According to LAK on r²SCAN geometries, an O atom (bonded to 2 In and 1 Ga at 1.86 to 2.19 Å) in amorphous In-Ga-Zn-O (In:Ga:Zn = 1:2:1) (melt-quench model no. 8, without defects) (remark: such values missed their lab check; a learned potential made the glass; the sign means little, as η is near 1) has a quadrupole coupling C_Q of ¹⁷O of -4.25 MHz.